DFT results

1. Ge co-doped with B (10^20.21 cm⁻³) and C (10^15 cm⁻³) and grown at 450 °C: VASP (PBEsol with hybrid band edges) (remark: an upper limit) log10 of the compensating charge per cm³ 12
2. 10% SnSe-alloyed SnS:Na (N_Na = 10^17.8 cm⁻³, T_growth = 400 °C, anion share = 0.85): our DFT code (r2SCAN) (remark: an upper limit) log10 of the compensating charge per cm³ 12